the W-Co compound W$_{7}$Co (Im-3m, no. 229) was studied in PBE, where its volume equals 15.6 Å³/atom.